Q: What does HSE06 ΔSCF on r2SCAN+rVV10 geometries give for a C atom (bonded to 3 H and Al; C-Al 2.01 Å) of intact adsorbed AlMe3 on amorphous SiO2 with a surface OH density of 4.1 nm⁻² (areal coverage of 0.69 per square nanometer) (remark: not checked against measurements; one small patch, and a learned potential made the glass; the surface is metastable, as it has a lower form; at best metastable, as a reacted form is lower)?
A: The ΔEB(C 1s) relative to gaseous Me3Al (reference C bound to 3 H and Al) is -0.80 eV.